Simulation summary

Within LAK on r²SCAN geometries, a Ga atom (bonded to 5 O; 3.93 Å from the defect) at interstitial H (charge -1; as a hydroxyl; nearest metals Ga at 2.5 Å, Ga at 2.5 Å, Ga at 2.7 Å, Ga at 3.2 Å and Ga at 3.2 Å) in Ga2O3 (amorphous) (remark: such values missed their lab check; a learned potential made the glass; metals trap two of the electrons) is found to have a ⁷¹Ga NMR quadrupolar coupling parameter C_Q of 9.8 MHz.

A Ga atom (bonded to 5 O at 1.83 to 2.29 Å) in amorphous InGaO_x (In/Ga = 2/1) (defect-free, quenched sample 3) was studied in HSE06 on r²SCAN geometries (remark: such values missed their lab check; a learned potential made the glass), where its ⁷¹Ga NMR quadrupolar coupling parameter C_Q equals 27.6 MHz.

Within HSE06 on r²SCAN geometries, a Ga atom (bonded to 5 O; to 4 O without the defect; 2.71 Å from the defect) at an O vacancy holding two H (charge +2; as one H on metal and a hydroxyl; the missing O was bonded to 3 Ga; nearest metals Ga at 1.8 Å, Ga at 2.3 Å, Ga at 2.7 Å, Ga at 3.0 Å and Ga at 3.0 Å) in amorphous InGaO_x (In/Ga = 1/2) (remark: such values missed their lab check; a learned potential made the glass) is found to have a ⁷¹Ga NMR quadrupolar coupling parameter C_Q of 20.1 MHz.

Within r2SCAN, a Ga atom (bonded to 5 O; 3.77 Å from the defect) at an O vacancy with one H 3.7 Å away (charge -1; as H on metal; the missing O was bonded to 4 In; the metals nearest to the vacant site are Ga at 1.7 Å, In at 1.7 Å, In at 1.8 Å, In at 3.2 Å and Zn at 3.6 Å) in amorphous mixed oxide of indium, gallium and zinc in the atomic proportions 4:1:1 (remark: such values missed their lab check; a learned potential made the glass; it may ionize in a larger cell; metals trap two of the electrons, and in HSE06 such forms are almost never as stable as charge +1) is found to have a ⁷¹Ga NMR quadrupolar coupling parameter C_Q of -15.1 MHz and an electric field gradient asymmetry parameter of 0.43.

Within HSE06 on r²SCAN geometries, a Ga atom (bonded to 4 O; 3.55 Å from the defect) at an O vacancy holding two H (charge +2; as one H on metal and a hydroxyl; the missing O was bonded to 3 Ga; nearest metals Ga at 1.6 Å, Ga at 2.6 Å, Ga at 3.0 Å, Ga at 3.3 Å and Ga at 3.3 Å) in amorphous GaZnO_x (Ga/Zn = 5/1) (remark: such values missed their lab check; a learned potential made the glass) is found to have a ⁷¹Ga NMR quadrupolar coupling parameter C_Q of 14.4 MHz.

Within LAK on r²SCAN geometries, a Ga atom (bonded to 5 O; 3.04 Å from the defect) at an O vacancy with one H 2.1 Å away (charge -1; as H on metal; the missing O was bonded to 2 In and 1 Ga; the metals nearest to the vacant site are Ga at 1.6 Å, In at 2.0 Å, In at 2.2 Å, In at 3.7 Å and Ga at 3.7 Å) in amorphous InGaO_x (In/Ga = 1/1) (remark: such values missed their lab check; a learned potential made the glass; it may ionize in a larger cell; metals trap two of the electrons, and in HSE06 such forms are almost never as stable as charge +1; the sign means little, as η is near 1) is found to have a ⁷¹Ga NMR quadrupolar coupling parameter C_Q of 9.8 MHz.

Within HSE06 on r²SCAN geometries, a Ga atom (bonded to 4 O; 3.50 Å from the defect) at an O vacancy (charge 0; the missing O was bonded to 2 In, 1 Ga and 1 Zn; nearest metals In at 1.9 Å, Ga at 2.2 Å, Zn at 2.4 Å, In at 2.8 Å and Ga at 3.5 Å) in amorphous mixed oxide of indium, gallium and zinc in the atomic proportions 2:3:1 (remark: such values missed their lab check; a learned potential made the glass) is found to have a ⁷¹Ga NMR quadrupolar coupling parameter C_Q of 13.9 MHz.

Within HSE06 on r²SCAN geometries, a Ga atom (bonded to 6 O at 1.90 to 2.30 Å) in amorphous GaZnO_x (Ga/Zn = 1/2) (defect-free, quenched sample 5) (remark: such values missed their lab check; a learned potential made the glass) is found to have a ⁷¹Ga NMR quadrupolar coupling parameter C_Q of -17.4 MHz.

Within r2SCAN, a Ga atom (bonded to 4 O; 3.14 Å from the defect) at an O vacancy holding one H (charge -1; as H on metal; the missing O was bonded to 2 In and 1 Ga; nearest metals Ga at 2.0 Å, In at 2.4 Å, In at 2.4 Å, Zn at 3.1 Å and Ga at 3.1 Å) in amorphous In-Ga-Zn oxide (In:Ga:Zn = 2:1:3) (remark: such values missed their lab check; a learned potential made the glass; it may ionize in a larger cell; metals trap two of the electrons, and in HSE06 such forms are almost never as stable as charge +1; includes a lasting rearrangement of the glass) is found to have a ⁷¹Ga NMR quadrupolar coupling parameter C_Q of 26.9 MHz and an electric field gradient asymmetry parameter of 0.25.

Within LAK on r²SCAN geometries, a Ga atom (bonded to 5 O; to 4 O without the defect; 2.44 Å from the defect) at interstitial H (charge +1; as a hydroxyl; nearest metals Ga at 2.4 Å, Zn at 2.7 Å, Ga at 2.8 Å, Zn at 2.8 Å and Ga at 3.4 Å) in amorphous Ga-Zn oxide (Ga:Zn = 1:1) (remark: such values missed their lab check; a learned potential made the glass) is found to have a ⁷¹Ga NMR quadrupolar coupling parameter C_Q of 19.4 MHz.

A Ga atom (neighbours O at 1.83, 1.88 and 1.94 Å; H at 1.57 Å; nearest metal Zn at 3.04 Å; 1.57 Å from the defect) at an O vacancy with one H 4.2 Å away (charge -1; as H on metal; the missing O was bonded to 1 Ga and 3 Zn; the metals nearest to the vacant site are Zn at 1.4 Å, Zn at 1.4 Å, Zn at 1.6 Å, Zn at 3.4 Å and Zn at 3.4 Å) in amorphous mixed oxide of indium, gallium and zinc in the atomic proportions 1:3:6 was studied in HSE06 on r²SCAN geometries (remark: such values missed their lab check; a learned potential made the glass; metals trap two of the electrons, and in HSE06 such forms are almost never as stable as charge +1), where its ⁷¹Ga NMR quadrupolar coupling parameter C_Q equals 24.6 MHz and its electric field gradient asymmetry parameter equals 0.62.

A Ga atom (bonded to 4 O; 3.25 Å from the defect) (the 2nd highest in coupling of 3 such) at interstitial H (charge -1; as a hydroxyl; nearest metals Ga at 2.4 Å, Zn at 2.4 Å, In at 2.7 Å, Ga at 3.0 Å and Ga at 3.0 Å) in amorphous mixed oxide of indium, gallium and zinc in the atomic proportions 1:3:2 was studied in LAK on r²SCAN geometries (remark: such values missed their lab check; a learned potential made the glass; metals trap two of the electrons, and in HSE06 such forms are almost never as stable as charge +1), where its ⁷¹Ga NMR quadrupolar coupling parameter C_Q equals 14.5 MHz.

A Ga atom (bonded to 4 O at 1.85 to 1.87 Å) in amorphous mixed oxide of indium, gallium and zinc in the atomic proportions 1:4:1 (defect-free, quenched sample 5) was studied in HSE06 on r²SCAN geometries (remark: such values missed their lab check; a learned potential made the glass), where its ⁷¹Ga NMR quadrupolar coupling parameter C_Q equals 22.1 MHz.

A Ga atom (bonded to 4 O; 1.90 Å from the defect) at an O vacancy with two H 4.2 and 7.2 Å away (charge +2; as one H on metal and a hydroxyl; the missing O was bonded to 3 Ga; the metals nearest to the vacant site are Ga at 1.9 Å, Ga at 2.2 Å, Ga at 2.3 Å, Ga at 3.0 Å and Ga at 3.0 Å) in amorphous InGaO_x (In/Ga = 1/5) was studied in LAK on r²SCAN geometries (remark: such values missed their lab check; a learned potential made the glass), where its ⁷¹Ga NMR quadrupolar coupling parameter C_Q equals 18.2 MHz.

Within HSE06 on r²SCAN geometries, a Ga atom (bonded to 5 O; 3.93 Å from the defect) at an O vacancy with one H 2.3 Å away (charge +1; as H on metal; the missing O was bonded to 1 In, 1 Ga and 1 Zn; the metals nearest to the vacant site are In at 2.1 Å, Zn at 2.4 Å, Ga at 3.3 Å, In at 3.5 Å and Zn at 3.7 Å) in amorphous InGaZnO4 of low density (5.24 g/cm³) (remark: such values missed their lab check; a learned potential made the glass; includes a lasting rearrangement of the glass) is found to have a ⁷¹Ga NMR quadrupolar coupling parameter C_Q of 18.1 MHz.

A Ga atom (bonded to 4 O at 1.82 to 1.88 Å) in amorphous InGaO_x (In/Ga = 3/1) (defect-free, quenched sample 6) was studied in r2SCAN (remark: such values missed their lab check; a learned potential made the glass), where its ⁷¹Ga NMR quadrupolar coupling parameter C_Q equals 11.8 MHz and its electric field gradient asymmetry parameter equals 0.82.

A Ga atom (bonded to 4 O; 3.74 Å from the defect) at an O vacancy (charge 0; the missing O was bonded to 3 In and 1 Zn; nearest metals In at 1.9 Å, Zn at 1.9 Å, In at 2.1 Å, In at 3.2 Å and Zn at 3.5 Å) in amorphous mixed oxide of indium, gallium and zinc in the atomic proportions 3:2:1 was studied in HSE06 on r²SCAN geometries (remark: such values missed their lab check; a learned potential made the glass; it may ionize in a larger cell), where its ⁷¹Ga NMR quadrupolar coupling parameter C_Q equals 16.5 MHz.

A Ga atom (bonded to 4 O; 3.23 Å from the defect) at an O vacancy holding one H (charge +1; as H on metal; the missing O was bonded to 1 In, 1 Ga and 1 Zn; nearest metals Zn at 2.0 Å, Ga at 2.0 Å, In at 2.9 Å, Ga at 3.1 Å and Ga at 3.2 Å) in amorphous mixed oxide of indium, gallium and zinc in the atomic proportions 1:2:1 was studied in LAK on r²SCAN geometries (remark: such values missed their lab check; a learned potential made the glass), where its ⁷¹Ga NMR quadrupolar coupling parameter C_Q equals 14.0 MHz.

A Ga atom (bonded to 5 O; 3.81 Å from the defect) at interstitial H (charge -1; as a hydroxyl; nearest metals Ga at 2.5 Å, Zn at 2.5 Å, Ga at 2.5 Å, Ga at 2.7 Å and Ga at 2.8 Å) in amorphous GaZnO_x (Ga/Zn = 2/1) was studied in LAK on r²SCAN geometries (remark: such values missed their lab check; a learned potential made the glass; metals trap two of the electrons; the sign means little, as η is near 1), where its ⁷¹Ga NMR quadrupolar coupling parameter C_Q equals 18.2 MHz.

A Ga atom (bonded to 5 O; 2.74 Å from the defect) at two interstitial H from a split H2 (charge 0; as one H on metal and a hydroxyl; the metals nearest to either H are In at 1.9 Å, Zn at 2.4 Å, Zn at 2.4 Å, Zn at 2.5 Å and Zn at 2.5 Å) in amorphous mixed oxide of indium, gallium and zinc in the atomic proportions 2:1:2 was studied in HSE06 on r²SCAN geometries (remark: such values missed their lab check; a learned potential made the glass), where its ⁷¹Ga NMR quadrupolar coupling parameter C_Q equals 12.3 MHz.

Within HSE06 on r²SCAN geometries, a Ga atom (bonded to 5 O; to 4 O without the defect; 3.27 Å from the defect) at an O vacancy with one H 3.9 Å away (charge -1; as H on metal; the missing O was bonded to 2 In and 1 Zn; the metals nearest to the vacant site are Ga at 1.1 Å, Zn at 1.8 Å, Zn at 2.0 Å, In at 3.3 Å and Zn at 3.4 Å) in amorphous In-Ga-Zn oxide (In:Ga:Zn = 3:1:1) (remark: such values missed their lab check; a learned potential made the glass; it may ionize in a larger cell; metals trap two of the electrons, and in HSE06 such forms are almost never as stable as charge +1) is found to have a ⁷¹Ga NMR quadrupolar coupling parameter C_Q of 25.5 MHz.

A Ga atom (bonded to 4 O; to 5 O without the defect; 3.91 Å from the defect) at an O vacancy (charge +2; the missing O was bonded to 3 In and 1 Ga; nearest metals Ga at 2.2 Å, In at 2.3 Å, In at 2.8 Å and Ga at 3.9 Å) in amorphous mixed oxide of indium, gallium and zinc in the atomic proportions 10:1:1 was studied in HSE06 on r²SCAN geometries (remark: such values missed their lab check; a learned potential made the glass; includes a lasting rearrangement of the glass), where its ⁷¹Ga NMR quadrupolar coupling parameter C_Q equals -21.7 MHz.

Within HSE06 on r²SCAN geometries, a Ga atom (with a share of the trapped electrons; neighbours O at 1.91, 1.93 and 1.94 Å; nearest metal Zn at 2.54 Å; 1.44 Å from the defect) at an O vacancy with one H 2.1 Å away (charge -1; as H on metal; the missing O was bonded to 1 Ga and 2 Zn; the metals nearest to the vacant site are Ga at 1.4 Å, Zn at 1.7 Å, Zn at 1.7 Å, Zn at 2.9 Å and Ga at 3.2 Å) in amorphous Ga-Zn oxide (Ga:Zn = 1:5) (remark: such values missed their lab check; a learned potential made the glass; metals trap two of the electrons, and in HSE06 such forms are almost never as stable as charge +1) is found to have a ⁷¹Ga NMR quadrupolar coupling parameter C_Q of -22.1 MHz and an electric field gradient asymmetry parameter of 0.33.

A Ga atom (bonded to 4 O; 2.32 Å from the defect) at an O vacancy (charge +2; the missing O was bonded to 1 In, 1 Ga and 1 Zn; nearest metals In at 2.2 Å, Ga at 2.3 Å, Zn at 2.4 Å, Zn at 3.2 Å and Zn at 3.3 Å) in amorphous mixed oxide of indium, gallium and zinc in the atomic proportions 1:1:2 was studied in LAK on r²SCAN geometries (remark: such values missed their lab check; a learned potential made the glass), where its ⁷¹Ga NMR quadrupolar coupling parameter C_Q equals 38.3 MHz.